Calculations on monoclinic V₅Pt (No. 12) with HSE06 yield an E_f of -0.37 eV atom⁻¹.